With r2SCAN, we obtain for a (001) slab of FeNi2Ge2 in Cm a surface energy of 1.38 J/m². With r2SCAN+rVV10, we obtain for Al2GeSiTe6 in P31m a calculated least direct gap of 1.52 eV.